Simulation summary

formula, case, theory, remark, result
amorphous Ga-Zn-O with Ga:Zn = 1:1, "H atom (neighbours Zn at 1.68 Å (which has 3 O), Zn at 1.72 Å (3 O); nearest O at 2.60 and 2.82 Å) at an O vacancy holding one H (charge 0; as H on metal; the missing O was bonded to 1 Ga and 3 Zn; nearest metals Zn at 1.9 Å, Zn at 2.1 Å, Ga at 2.1 Å, Zn at 3.0 Å and Ga at 3.3 Å)", r²SCAN, a learned potential made the glass; the structure isn't a minimum in HSE06; it may ionize in a larger cell; this form is never the stable one in HSE06, net s spin on the atom (in its PAW sphere) 0.004 electrons
amorphous InGaZnO4 generated with a cooling rate of 270 K/ps, "In atom (neighbours O at 2.04, 2.06, 2.10, 2.11 and 2.31 Å; nearest metal Zn at 2.94 Å; 7.41 Å from the defect) at an O vacancy holding one H (charge 0; as H on metal; the missing O was bonded to 2 In and 2 Zn; nearest metals Zn at 1.7 Å, Zn at 1.8 Å, Ga at 2.7 Å, In at 2.7 Å and Ga at 3.3 Å)", r²SCAN, a learned potential made the glass; it may ionize in a larger cell; this form is never the stable one in HSE06, net s spin on the atom (in its PAW sphere) 0.002 electrons; net p spin on the atom (in its PAW sphere) 0.001 electrons; net d spin on the atom (in its PAW sphere) 0.000 electrons
amorphous Ga-Zn-O with Ga:Zn = 5:1, "Ga atom (neighbours O at 1.82, 1.86 and 1.88 Å; nearest metal Ga at 2.67 Å; 2.57 Å from the defect) with the most spin in its sphere at an O vacancy holding one H (charge 0; as H on metal; the missing O was bonded to 2 Ga and 1 Zn; nearest metals Ga at 1.8 Å, Zn at 2.0 Å, Ga at 2.2 Å, Ga at 2.6 Å and Ga at 2.8 Å)", LAK on r²SCAN geometries, a learned potential made the glass; it may ionize in a larger cell; this form is never the stable one in HSE06, net s spin on the atom (in its PAW sphere) 0.091 electrons; net p spin on the atom (in its PAW sphere) 0.086 electrons; net d spin on the atom (in its PAW sphere) 0.015 electrons
amorphous Ga-Zn-O with Ga:Zn = 1:5, "O atom (neighbours Zn at 1.82 Å (which has 3 O), Zn at 1.94 Å (4 O), Zn at 1.94 Å (4 O); 3.07 Å from the defect) at an O vacancy with one H 2.4 Å away (charge 0; as H on metal; the missing O was bonded to 1 Ga and 3 Zn; the metals nearest to the vacant site are Ga at 1.7 Å, Zn at 2.1 Å, Zn at 2.1 Å, Zn at 2.5 Å and Ga at 3.2 Å)", r²SCAN, a learned potential made the glass; this form is never the stable one in HSE06, net s spin on the atom (in its PAW sphere) 0.004 electrons; net p spin on the atom (in its PAW sphere) 0.050 electrons